DFT results

* Ba3Au2 [R-3, No. 148], (0001) surface plane, terminated by half a layer of Ba over 3 Ba: DFT (r2SCAN) outward shift δz of outer Ba atoms with respect to mid-slab 0.19 angstrom
* Tm3Al2 [P42/mnm], (100) surface, ending in half a plane of Tm over 2 Al: DFT (r2SCAN) outward shift δz of outer Tm atoms with respect to mid-slab -0.26 angstrom
* ε-Cu3Sn [Cmcm, No. 63], (010) surface plane, terminated by Sn over Cu, 2 Cu, 2 Cu, Cu, Sn, Sn, Cu, 2 Cu, 2 Cu and Cu: DFT (r2SCAN) outward shift δz of outer Sn atoms with respect to mid-slab 0.05 angstrom
* BaPtGa [P213], (100) surface, ending in Pt over BaGa: DFT (r2SCAN) outward shift δz of outer Pt atoms with respect to mid-slab -0.63 angstrom
* MgZnRhO4 [Imma, No. 74], (110) surface plane, terminated by half a layer of Zn over MgRhO4: DFT (r2SCAN) outward shift δz of outer Zn atoms with respect to mid-slab -0.86 angstrom
* GaAlSbAs [R3m, No. 160], (11-20) surface plane, terminated by GaAlSbAs over GaAlSbAs: r²SCAN+rVV10 outward shift δz of outer Sb atoms with respect to mid-slab 0.46 angstrom, outward shift δz of outer Al atoms with respect to mid-slab -0.40 angstrom, outward shift δz of outer As atoms with respect to mid-slab -0.01 angstrom, outward shift δz of outer Ga atoms with respect to mid-slab -0.61 angstrom
* LuAlO3 [Imma], (121) surface, ending in 2 O over O: DFT (r2SCAN) outward shift δz of outer O atoms with respect to mid-slab -0.11 angstrom
* AuGaTe2 [Ibam, No. 72], (010) surface plane, terminated by Te over AuGa: r²SCAN+rVV10 outward shift δz of outer Te atoms with respect to mid-slab 0.00 angstrom
* BeGeN2 [Pna2_1, No. 33], (100) surface plane, terminated by BeGeN2 over BeGeN2: DFT (r2SCAN) outward shift δz of outer N atoms with respect to mid-slab -0.06 angstrom, outward shift δz of outer Be atoms with respect to mid-slab -0.28 angstrom, outward shift δz of outer Ge atoms with respect to mid-slab -0.21 angstrom
* ZrSiTe [P4/nmm], (001) surface, ending in Te over Zr: r²SCAN+rVV10 outward shift δz of outer Te atoms with respect to mid-slab 0.02 angstrom
* kagome iron monostannide [P6/mmm, No. 191], (10-10) surface plane, terminated by half a layer of FeSn over Sn: DFT (r2SCAN) outward shift δz of outer Fe atoms with respect to mid-slab -0.27 angstrom, outward shift δz of outer Sn atoms with respect to mid-slab 0.06 angstrom
* galena (lead(II) sulfide), (100) surface plane, terminated by PbS over PbS: r²SCAN+rVV10 outward shift δz of outer Pb atoms with respect to mid-slab -0.05 angstrom, outward shift δz of outer S atoms with respect to mid-slab -0.09 angstrom